{"compound": "rhenium interstitial in amorphous ZrB₂", "system": "largest interstitial voids as initial sites, relaxed, arithmetic mean over sites", "method": "r2SCAN meta-GGA", "remark": "a learned potential made the glass", "q_Bader(Re) at the lowest-barrier saddle point [e]": -0.31, "volume assigned to rhenium by Bader partitioning at the transition state of the lowest-activation-energy hop [Å^3]": 18.2, "local magnetic moment of Re at the transition state of the lowest-barrier jump [μ_B]": 0, "NN distance of Re (saddle point, lowest-barrier hop) [angstrom]": 2.11}
{"compound": "HfC", "space_group": "Fm-3m", "system": "interstitial Re", "method": "r2SCAN meta-GGA", "q_Bader(Re) [e]": 0.49, "μ(Re) [μ_B]": 0, "relaxation volume ΔV_rel [Å^3]": 27.5, "shortest Re-C interatomic distance [angstrom]": 1.95, "shortest Re-Hf interatomic distance [angstrom]": 2.25}